First-principles data

Compound & Space group & Theory & ΔH_f [eV/atom] \\
\hline
NiAuSn8 & C222 & GGA-PBEsol & -0.2 \\
RuNiSi2 & P21 & PET-OMat-S (machine-learned potential) & -0.6 \\